First-principles data

HgMnPd in P4/nmm | DFT (PBEsol) (remark: not the ground state) | softest optical mode frequency at q = 0 (negative if unstable) 30.54 cm⁻¹
ordered Mg0.5Hg0.5O in R-3m, at 8 GPa | DFT (PBEsol) | softest optical mode frequency at q = 0 (negative if unstable) 124.9 cm⁻¹
KLiO2 in P63/mmc | DFT (PBEsol) | softest optical mode frequency at q = 0 (negative if unstable) -83.33 cm⁻¹ | mean electronic dielectric constant ε∞ 2.802 | n∞ (orientational average) 1.674 | refractive index difference ne − no 0.143
HfZrZnIn in I4/mmm | PET-MAD-S 1.6 (machine-learned potential) | softest optical mode frequency at q = 0 (negative if unstable) 89.17 cm⁻¹
Cd2OS in P3m1, at 2 GPa | DFT (r2SCAN) | softest optical mode frequency at q = 0 (negative if unstable) 37.41 cm⁻¹
Ba5V4O15 in P-3m1 | r²SCAN+D3(BJ) | softest optical mode frequency at q = 0 (negative if unstable) -325.2 cm⁻¹ | mean electronic dielectric constant ε∞ 5.673 | n∞ (orientational average) 2.382
Al3PAs2 in I-4m2 | DFT (r2SCAN) | softest optical mode frequency at q = 0 (negative if unstable) 100.3 cm⁻¹ | average lattice thermal conductivity at room temperature 58.49 W m-1 K-1 | lattice thermal conductivity κ⊥ (normal to c) at room temperature 64.61 W m-1 K-1 | average lattice thermal conductivity of the isotopically pure crystal at room temperature 58.49 W m-1 K-1
PbGe3Si8 in P3m1 | DFT (PBEsol) (remark: metallic, and in good metals electrons carry most of the heat; the lattice part leaves out scattering by electrons, so may be too high) | softest optical mode frequency at q = 0 (negative if unstable) 35.01 cm⁻¹ | average lattice thermal conductivity of the isotopically pure crystal at room temperature 17.79 W m-1 K-1
ordered Mg0.25Cd0.75Se0.25Te0.75 in P3m1, +1.5% [11-20] uniaxial strain, lateral dimensions fixed | PET-MAD-S 1.6 (machine-learned potential) | softest optical mode frequency at q = 0 (negative if unstable) 23.40 cm⁻¹
InGa3AlN5 in R3m, -1.6% biaxial strain in the (0001) plane | PET-OMat-S (machine-learned potential) | softest optical mode frequency at q = 0 (negative if unstable) 68.29 cm⁻¹
TlGa3Al2P6 in P3m1 | DFT (PBEsol) | softest optical mode frequency at q = 0 (negative if unstable) 34.43 cm⁻¹
Ag2Cu in I4/mcm | PET-OMAD-S (machine-learned potential) | softest optical mode frequency at q = 0 (negative if unstable) 64.56 cm⁻¹
2H-TaSe2 in P6_3/mmc, uniaxially strained by +0.8% along [1-100] | rev-vdW-DF2 | softest optical mode frequency at q = 0 (negative if unstable) 14.53 cm⁻¹
Cu2As in P4/nmm | hybrid DFT (HSE06) | softest optical mode frequency at q = 0 (negative if unstable) 60.18 cm⁻¹
Ca3Ag2Zn2P4 in P-3m1 | DFT (PBEsol) | softest optical mode frequency at q = 0 (negative if unstable) 55.61 cm⁻¹
ordered InP0.5As0.5 in P3m1, (0001) plane strained biaxially by +2.4% | SevenNet-0 (machine-learned potential) | softest optical mode frequency at q = 0 (negative if unstable) 38.42 cm⁻¹
CdGePAs in I2_12_12_1 | DFT (PBEsol) | softest optical mode frequency at q = 0 (negative if unstable) 48.94 cm⁻¹ | average lattice thermal conductivity at room temperature 8.153 W m-1 K-1 | average lattice thermal conductivity of the isotopically pure crystal at room temperature 8.319 W m-1 K-1
Li2TlAs in Fm-3m | MACE-MPA-0 (machine-learned potential) | softest optical mode frequency at q = 0 (negative if unstable) 66.78 cm⁻¹
BaSnF6 in R-3m, uniaxially strained by -2% along [11-20] | DFT (r2SCAN) | softest optical mode frequency at q = 0 (negative if unstable) -58.90 cm⁻¹ | mean electronic dielectric constant ε∞ 2.287 | n∞ (orientational average) 1.512
Ca2AgIn in P4/mmm | hybrid DFT (HSE06) (remark: doubtful: the k-mesh, or the interpolation on it, may be too coarse) | softest optical mode frequency at q = 0 (negative if unstable) 59.48 cm⁻¹
LuInNb2O8 in Cm | DFT (r2SCAN) | softest optical mode frequency at q = 0 (negative if unstable) 62.42 cm⁻¹ | mean electronic dielectric constant ε∞ 4.124 | n∞ (orientational average) 2.031
ordered Rb0.5Cs0.5ZnAs in P-3m1 | DFT-LDA | softest optical mode frequency at q = 0 (negative if unstable) 46.03 cm⁻¹
Y3Au2Ga in P4/mmm, -0.75% uniaxial strain along [100] | DFT (PBEsol) | softest optical mode frequency at q = 0 (negative if unstable) 48.32 cm⁻¹
Pt6AlGe in I-42m | MACE-MPA-0 (machine-learned potential) | softest optical mode frequency at q = 0 (negative if unstable) 33.32 cm⁻¹
Si3CGe2 in I-4m2 | GFN1-xTB (tight binding) | softest optical mode frequency at q = 0 (negative if unstable) 87.61 cm⁻¹
Li2BeSiTe4 in I-4, at 6 GPa | DFT (r2SCAN) | softest optical mode frequency at q = 0 (negative if unstable) 49.20 cm⁻¹ | mean electronic dielectric constant ε∞ 6.747 | n∞ (orientational average) 2.598
fluorite-type PtAl2 in Fm-3m | SevenNet-l3i5 (machine-learned potential) | softest optical mode frequency at q = 0 (negative if unstable) 194.5 cm⁻¹
Ag2CuAl3 in Cmmm | PET-OMat-S (machine-learned potential) | softest optical mode frequency at q = 0 (negative if unstable) 61.11 cm⁻¹
YTiN2 in R-3m | PET-OMat-S (machine-learned potential) | softest optical mode frequency at q = 0 (negative if unstable) 161.6 cm⁻¹
TiNbVW in F-43m, +1.5% biaxial strain in the (001) plane | hybrid DFT (HSE06) | softest optical mode frequency at q = 0 (negative if unstable) 144.4 cm⁻¹
NaNiO2 in P21/c | PET-OMat-S (machine-learned potential) | softest optical mode frequency at q = 0 (negative if unstable) 145.2 cm⁻¹
FePtCoNi5 in P4/mmm | SevenNet-0 (machine-learned potential) | softest optical mode frequency at q = 0 (negative if unstable) 96.28 cm⁻¹